Q: What does RPBE at r²SCAN's lattice give for F on the O site adjacent to Al on the Si site in sinoite (disilicon dinitride oxide) (charge state 0, C1 symmetry)?
A: The mean Al–N distance (defect Al to 3 N neighbours) is 1.800 Å and the bond length r(F–Si) in the defect centre is 1.721 Å.

Q: What does PBEsol give for the band of the Hf-O stretch of O bonded to Hf and Mo (mixed with the skeletal bend at Mo bonded to four F and three O; symmetric Mo-F stretch of F bonded to Hf and Mo; one mode per cell) at the reacting site after the step O-MoF5* + H2O → O-MoF4(OH)* + HF (earlier: MoF6 binds at O-H and loses F as HF) on hydroxylated m-HfO2(-111) with 2.3 terminal and 2.3 bridging OH groups per nm² (supercell cross-section 1.3 nm²) (remark: such values missed their lab check in r2SCAN+rVV10; other bonds also changed, which the equation doesn't show; the product may have lower forms; less sure, as it couples to atoms that were held)?
A: The ω_harm is 389 1/cm.

Task: estimate the r²SCAN+rVV10 result for the reaction O-BH2* + NH3 → O-BH(NH2)* + H2 (co-reactant's ligand exchange; following O-H* + BH3 → O-BH2* + H2; the grafted B is bonded to one O of the surface) on α-cristobalite SiO2(101) with 4.9 single silanols per nm² (1.63 nm² cell).
Answer: change in zero-point energy from the adsorbed initial state to the transition state -0.14 eV, vibrational zero-point contribution to the saddle-point energy relative to the reactants at infinite separation 0.07 eV, ZPE contribution to the adsorption energy of the intact reactant 0.21 eV and ZPE contribution to ΔE_rxn (separated products relative to separated reactants) -0.11 eV

Q: What does PBEsol + Kubo-Greenwood give for randomly distributed substitutional Ge on Ta sites in tantalum [Im-3m, #229] (mean over directions with stationary atoms, 3.0 defects for every 100 sites of the host lattice)?
A: The residual resistivity ρ0 is 16.9 μΩ cm and the ratio of residual resistivity ρ0 to defect content is 5.6 μΩ cm per % of sites.

Task: estimate the r²SCAN+rVV10 result for an SnS-type monolayer of SnTe (at +4% strain along the zigzag axis with the other axis held, in a form that is relaxed from a start with the two planes slid opposite ways, and the metals close together between the chalcogens, on the polar form's lattice) (remark: not checked against measurements).
Answer: energy measured from that of the polar phase 237.56 meV per 4-atom cell

Q: What does r²SCAN ΔSCF give for an O atom (neighbours Ga at 1.83 Å (which has 4 O), Ga at 1.84 Å (4 O), In at 2.18 Å (2 O); 3.45 Å from the defect) at an O vacancy holding one H (charge -1; as H on metal; the missing O was bonded to 2 In and 1 Ga; nearest metals Ga at 1.6 Å, In at 2.4 Å, In at 2.5 Å, Ga at 3.2 Å and Ga at 3.4 Å) in non-crystalline In-Ga oxide of metal composition In:Ga = 1:2 (remark: not checked against measurements; a learned potential made the glass; metals trap two of the electrons, and in HSE06 such forms are almost never as stable as charge +1; includes a lasting rearrangement of the glass; without the cell's charged background, about 0.2 eV higher per unit of positive charge)?
A: The oxygen 1s core-level binding energy minus its mean value in the film without defects is 0.28 eV.

Q: What does r²SCAN on HSE06 geometries give for Hf on the Al site adjacent to Hf on the Al site in α-alumina [R-3c, #167] (charge 0, spin 1, about Ci symmetry, nucleus: O with 3 Al at 1.84 to 2.11 Å and 1 Hf at 2.11 Å, 2.11 Å from the atom with the most spin, mean of 2 alike) (remark: the ground state is unsure; in a test radical the isotropic part was over 25% off the all-electron value)?
A: The ¹⁷O Fermi contact term is -3.83 MHz and the ¹⁷O anisotropic HFCC A_aniso (A∥ = A_iso + 2A_aniso) is -2.29 MHz.

Task: estimate the HSE06 result for the Al–vacancy pair in diamond cubic silicon (ground-state configuration in each charge state) (remark: energies and stresses disagree on it).
Answer: Ω_rel for q = +1 with EF at the valence-band maximum -7.8 Å^3 and relaxation volume of the defect with charge +1, electron chemical potential at the CBM -10.6 Å^3

Q: What does r²SCAN+rVV10 give for the reaction N-H* + Mn(EtCp)2 → N-Mn(EtCp)* + EtCpH (first ligand exchange) on NH2/NH-terminated β-Si3N4(0001) (6.0 NH2 nm⁻², 6.0 NH nm⁻²) (periodic surface cell, 1.50 nm²)?
A: The change in activation energy on including ZPE, with the adsorbed state as the initial state is -0.18 eV.

Q: What does r2SCAN give for interstitial H in amorphous In-Sn-Zn oxide (In:Sn:Zn = 1:1:1) (charge -1, as a hydroxyl whose O is bonded to Sn at 2.14 Å, Zn at 2.31 Å, Zn at 2.46 Å, with the next O 2.17 Å from H) (remark: a learned potential made the glass; this method's wavenumbers just missed their lab check)?
A: The ω(O-H), harmonic stretch is 3696 1/cm, the oxygen–hydrogen bond length is 0.969 Å and the q_Bader(H) is 0.57 e.

Q: What does ωB97M-V//r²SCAN+rVV10 give for EtOH adsorbed on hydroxylated monoclinic ZrO2(001), with 7.5 bridging OH per nm² (associative (non-dissociative) adsorption at 0.93 nm⁻²) (remark: not checked against measurements)?
A: The electronic adsorption energy ΔE_ads, exothermic negative is -1.16 eV.

Q: What does rev-vdW-DF2 give for CH3OH(ads) → CH3(ads) + OH(ads) on Cp-precovered Ru(10-15) (1.8 (Cp) per nm²) (cell cross-section 1.69 nm^2) (remark: not checked against measurements)?
A: The reaction energy at infinite separation of the adsorbed species is -1.68 eV.